DFT results

Within DFT-r2SCAN, Hf4Cu3AgGe8 (space group I-42m) is found to have a calculated electronic band gap of 0.0 eV.

Within DFT-HSE06, the (110) surface of SiS2 (space group Pna21) (13.9 Å film) is found to have a mean nearest-neighbour distance of 2.090 Å, a slab thickness between the outermost nuclei of 13.78 Å and a closest atom–atom distance of 1.958 Å.

The (010) surface of ordered Sn0.5Ge0.5Te (space group Cm) (4.3 Å film) was studied in DFT-PBEsol, where its CBM depth below vacuum equals 3.9 eV.

Within r2SCAN+D3(BJ)-ATM, a substitutional I impurity at the Te site (ITe) (4-fold site) in K6InTe4Cl (space group P63mc) (1 in 8) is found to have a substitutional energy of 0.2 eV.

The (100) surface of Zn2AlNO2 (space group Cmc21) (14.2 Å film) was studied in DFT-r2SCAN, where its surface energy per unit area equals 1.0 J m⁻².

Within DFT-HSE06, CaMgAu2 (space group P4/mmm) is found to have a density of states within about 0.2 eV of the Fermi energy of 0.353 states/eV per atom and a mean carrier speed at the Fermi energy of 9.188 10⁵ m/s.

The (100) surface of Ti2IrSi2 (space group P4/mbm) (9.1 Å film) was studied in DFT (LDA), where its density of states within about 0.2 eV of the Fermi energy equals 0.543 states/eV per atom.

Within DFT-r2SCAN, Pd3Pt2Ag3 (space group Amm2) is found to have an avg. distance from Pd to its 12 NNs of 2.807 Å.

A substitutional Ga impurity at the Cd site (GaCd) (site 4 of 4) in ordered Cd0.8Hg0.2Se0.2Te0.8 (space group P1) (1 in 12) was studied in r2SCAN+D4+SOC, where its substitutional energy equals 1.1 eV.

A neutral As vacancy defect (VAs) (site 3 of 5) in ordered Ga0.25Al0.75As0.625Sb0.375 (space group Cm) (32-atom cell) was studied in HSEsol (remark: doubtful), where its net μ_spin per cell equals 0.000 μB and its largest local magnetic moment (spin contribution) equals 0.000 μB.

Within rMS-RPBEl, the (100) surface of Pb2FeTaO6 (space group I4/m) (5.6 Å film) (remark: not the ground state) is found to have a largest local magnetic moment (spin contribution) of 4.004 μB.

Within DFT-HSE06, the (10-10) surface of In5Sn (space group R32) (9.9 Å film) (remark: doubtful) is found to have a density of states within about 0.2 eV of the Fermi energy of 0.336 states/eV per atom.

Within DFT (LDA), a (001) film of Al5Se8 (about 10 Å thick, with Te for the outermost Se) is found to have a workfunction of 5.5 eV.

The (010) surface of V5Mn6Si (space group Cmmm) (12.0 Å film) was studied in DFT-PBEsol (remark: doubtful), where its workfunction equals 5.0 eV.

Within DFT-r2SCAN, ordered Zr0.5Ti0.5Pd (space group P4/mmm) is found to have a formation energy of -0.6 eV per atom.

A substitutional Pt impurity at the Ag site (PtAg) (next to 5 Ag, 4 Sc and 1 Ti) in ScTiAg4 (space group P4/mmm) (1 in 16) was studied in DFT-HSE06, where its density of states within about 0.4 eV of the Fermi energy equals 0.299 states/eV per atom, its spin polarization ratio near the Fermi energy equals -1.98 %, its net μ_spin per cell equals 3.518 μB and its largest local magnetic moment (spin contribution) equals 1.127 μB.